DFT results

Zr2CuZn3 (space group P6/mmm, No. 191)
functional: PBE
crystallographic density Dx: 7.24 g cm⁻³
ΔE vs. competing phases: 27 meV/atom
E_coh: 3.46 eV/atom
DOS at the Fermi level: 0.94 per eV per atom

Mg(OH)2 (magnesium hydroxide) (space group Fdd2, No. 43)
functional: r²SCAN+rVV10
crystallographic density Dx: 2.66 g cm⁻³
ΔE vs. competing phases: 41 meV/atom
E_coh: 4.30 eV/atom
measured: Mg(OH)2 (P-3m1): density 2.37 g/cm³, cohesive energy 2005.9 kJ/mol (enthalpy of atomisation at 298 K)

ordered CdI1.6Br0.4 (space group C2, No. 5)
functional: PBE
crystallographic density Dx: 2.36 g cm⁻³
ΔE vs. competing phases: 18 meV/atom
E_coh: 1.79 eV/atom

MnRuAl (space group P3m1, No. 156)
functional: r²SCAN
crystallographic density Dx: 7.54 g cm⁻³
ΔE vs. competing phases: 9 meV/atom
E_coh: 4.88 eV/atom
DOS at the Fermi level: 0.40 per eV per atom